Computed values

formula & system & theory & remark & NQCC C_Q for ¹⁷O [MHz] & quadrupole asymmetry parameter η \\
\hline
amorphous InGaZnO4 (cooled at 270 K/ps) & O atom (bonded to 2 In and 1 Ga; 2.59 Å from the defect) at interstitial H (charge -1; as a hydroxyl; nearest metals Ga at 2.4 Å, In at 2.5 Å, Zn at 2.5 Å, In at 2.8 Å and In at 2.8 Å) & r²SCAN & such values missed their lab check; a learned potential made the glass; metals trap two of the electrons, and in HSE06 such forms are almost never as stable as charge +1; includes a lasting rearrangement of the glass & 4.96 & 0.24 \\